First-principles data

Compound; Space group; Method; Formation energy [eV per atom]
LaHgO2Cl; P21/m; DFT-r2SCAN; -2.25
Al17 Pd8 Si4; I41/a; DFT-r2SCAN; -0.45
Br6 Mn1 Zn2; Ibam; r2SCAN+U+rVV10; -1.04
I5 In1 Tl2; Cm; r2SCAN+rVV10; -0.59
Pd1 Zn1 Zr1; P63/mmc; DFT-r2SCAN; -0.60
O8 P2 Ra1 Sr2; R-3m; DFT-r2SCAN; -3.10
Y2Zn3Al; Cm; DFT-r2SCAN; -0.49
Cr9 Ti4; R-3m; DFT-r2SCAN; 0.16
La2RuPd3As4; P-4m2; DFT-r2SCAN; -0.92
Fe4PdPt15; P4/mmm; DFT-r2SCAN; -0.25
Ba1 Se3 Ti1; Cmc21; r2SCAN+rVV10; -1.78
Cs2 F3 H1 Mg1; Immm; DFT-r2SCAN; -2.57
K2 Sc2 Te6 U1; C2/m; r2SCAN+rVV10; -1.34
Cu1 Hf1 Zn1; P-6m2; DFT-r2SCAN; -0.19
Cu1 Fe1 Na2 O4; P2/m; r2SCAN+U; -1.44
N2 Ti1 W1; P4/mmm; DFT-r2SCAN; -0.90
Al2 La6 Y1; C2/m; DFT-r2SCAN; -0.18
Cr1 La1 Mn1 O6; P-31c; r2SCAN+U; -2.42
Ba2LuReO6; Fm-3m; DFT-r2SCAN; -2.93
PdPt4B; C2/c; DFT-r2SCAN; -0.15
Ca1 Cd1 F6 Fe1; P42nm; r2SCAN+U; -3.05
Ca2 Fe1 Ni3 P4; P-4m2; DFT-r2SCAN; -0.84
Au8 Co1; I4/mmm; DFT-r2SCAN; 0.05
CrIr2Zn; P4/mmm; DFT-r2SCAN; -0.25